Simulation summary

Calculations on PdNiSb4 in P21/c with HSE yield a volume per atom of 21.4 Å³/atom.